| compound | space group | theory | remark | mixing enthalpy with respect to Amm2 Ta2WCN2 and Amm2 Ta2MoCN2 [meV per atom] |
|---|---|---|---|---|
| Ta4MoWC2N4 | Cm | LDA | doubtful: it includes the strain energy of another functional's geometry | -0.351 |